First-principles data

## RbAgC2N2 (I4/mcm, no. 140)
r2SCAN meta-GGA results
E_form: 0.05 eV per atom